Computed values

According to PBEsol, In3AlAsSb3 (Cm) has a calculated E_g of 0.0 eV.

According to HSE06, ZnNi4AlP (P4/mmm) has a calculated E_g of 0.0 eV.

At the mTASK level, HgCd4SSe4 (Imm2) shows a calculated E_g of 1.6 eV.

According to TPSSh, YLuNi2Sb2 (P-4m2) (m/n superlattice, m = 1, n = 1) has a calculated E_g of 0.5 eV.

At the HSE06 level, Ca2N2F (C2/c) (under biaxial strain of +2% in the (001) plane, other dimensions fixed) shows a calculated E_g of 0.0 eV.

At the WC level, ZrTaNb2Ge2 (P4mm) shows a calculated E_g of 0.0 eV.

At the PBEsol level, Cu2MgSiTe4 (I-42m) shows a calculated E_g of 0.7 eV.

At the r²SCAN+D4 level, MgCd2S3 (P-3m1) shows a calculated E_g of 1.4 eV.